First-principles data

[r2SCAN] NiCuAl2 (space group P4/mmm), Ag substituting for Cu, 12.5% Ag: density of states within about 0.4 eV of the Fermi level = 0.226 states/eV per atom
[revPBE+D3(BJ)] GeSiCSn (space group R3m), neutral Sn vacancy, 28-atom cell: density of states within about 0.4 eV of the Fermi level = 0.251 states/eV per atom